1. TiV2CN2 (P-3m1): HSEsol volume 8.7 Å³ per atom